Calculated properties

Rb₂SSe₂ (Cmc2₁) was studied in DFT (PBEsol), where its formation energy equals -0.78 eV per atom.

Within DFT (PBEsol), Rb2NaIrCl6 (P-3m1) is found to have a formation energy of -1.44 eV per atom.

Al₂Rh₃W (P4/mmm) was studied in DFT (r2SCAN), where its formation energy equals -0.80 eV per atom.

Within optB86b-vdW, Co₂Fe₂GeSi (Pmn2₁) (remark: doubtful: it includes the strain energy of another functional's geometry) is found to have a formation energy of -0.24 eV per atom.

Al₄EuGeRhSi (I4/mmm) was studied in MACE-MPA-0 (machine-learned potential), where its formation energy equals -0.58 eV per atom.

Within TM, Cs₂Fe₄PSb₃ (Amm2) (remark: doubtful: it includes the strain energy of another functional's geometry) is found to have a formation energy of -0.10 eV per atom.

Sc2PdCu2 (I4/mmm) was studied in DFT (r2SCAN), where its formation energy equals -0.52 eV per atom.

Al₃Ge₃Ru₄ (Cmmm) was studied in DFT (r2SCAN), where its formation energy equals -0.42 eV per atom.

A sheet of I₆Mg₂V (P-31m) (1 monolayer) was studied in PET-OMat-S+D3(BJ) (machine-learned potential), where its formation energy equals -1.09 eV per atom.

CdClO₂Sb (P2₁/m) was studied in DFT (LDA) (remark: doubtful: it includes the strain energy of another functional's geometry), where its formation energy equals -1.47 eV per atom.

O₂RbSb (C2/c) was studied in MACE-MPA-0 (machine-learned potential), where its formation energy equals -1.65 eV per atom.

Within DFT (PBEsol), SrAg2Te2 (P-3m1) is found to have a formation energy of -0.71 eV per atom.

Within DFT (r2SCAN), VWSn (I4/mmm) is found to have a formation energy of 0.00 eV per atom.

Within vdW-DF2, Mo₂O₈V (P-3m1) is found to have a formation energy of -2.41 eV per atom.

Cu₂Fe₄ScZr₅ (I4/mmm) was studied in SevenNet-0 (machine-learned potential), where its formation energy equals -0.20 eV per atom.

Within r²SCAN-L, BaAu2P4 (Fddd) (remark: doubtful: it includes the strain energy of another functional's geometry) is found to have a formation energy of -0.55 eV per atom.